Simulation summary

Cs4PCl in P-6m2, no. 187 was studied in PBE, where its E_form equals -0.69 eV atom⁻¹.